DFT results

crystal  symmetry  case  method  remark  result
Ba3NTe  P63/mmc  -  r2SCAN+rVV10  -  bulk modulus B$_0$ 30 GPa
Ba$_2$Ta$_8$Nb$_7$O$_{32}$  #146  -  r2SCAN meta-GGA  -  theoretical VBM–CBM gap 0.00 eV
Pt$_2$InAs  #187  (11$\bar{2}$0)-oriented surface  r2SCAN+rVV10  -  E$_{surf}$ 1.23 J m⁻²
CsTiWO$_4$(AsO$_4$)  #143  -  an optimally tuned hybrid (PBE-based, with a spin-orbit correction)  -  theoretical difference between the minimum direct gap and the fundamental gap with the optimally tuned hybrid functional 0.01 eV
tetragonal BaC2  I4/mmm  -  r2SCAN+rVV10  -  magnetic moment 0.00 Bohr magnetons per atom
CsTmCoS$_3$  #63  (0 1 0)-oriented surface  r2SCAN+rVV10  -  E$_{surf}$ 0.42 J m⁻²
CdZnSb$_4$  #19  -  r2SCAN+rVV10  -  ΔE$_f$ -0.03 eV per atom
Mn2CoIr6Ga2Ge  Immm  -  r2SCAN meta-GGA  -  magnetic moment 0.93 Bohr magnetons per atom
Ba$_2$Re$_2$O$_9$  #129  (2 1 1)-oriented surface  GGA-PBEsol  perhaps lowered by a distortion  E$_{surf}$ 0.36 J m⁻²
Nb$_6$IrSi  #200  -  r2SCAN meta-GGA  -  mass per unit volume 9.59 g/cc; formation energy with respect to competing phases 62 meV atom⁻¹; cohesive energy 6.73 eV per atom; Fermi-level density of states 0.95 per eV per atom
yttrium aluminum garnet (Y$_3$Al$_5$O$_{12}$)  -  (1 1 0)-oriented surface  r2SCAN meta-GGA  -  E$_{surf}$ 2.31 J m⁻²
Mn$_2$FeAl  #44  -  r2SCAN meta-GGA  -  mass per unit volume 6.18 g/cc; formation energy with respect to competing phases 25 meV atom⁻¹; cohesive energy 3.84 eV per atom; Fermi-level density of states 0.42 per eV per atom